DFT results

Calculations on Sc4CS3 (I4/mmm) with r²SCAN yield a DOS within ~0.2 eV of E_F of 0.350 states/eV per atom.

With WC, we obtain for the NiPtTa4(1 0 1) surface (P4/mcc) (7.8 Å slab) a DOS within ~0.2 eV of E_F of 0.937 states/eV per atom.

Calculations on a (10-10) film of ZrNi2Si (about 10 Å thick (on the ordered crystal's own axes), with Ru for the outermost Ni) with r²SCAN yield a DOS within ~0.2 eV of E_F of 0.509 states/eV per atom.

Calculations on the (11-20) surface of TiTa2WN4 (P3m1) (7.2 Å film) with HSE06 yield a DOS within ~0.2 eV of E_F of 0.349 states/eV per atom.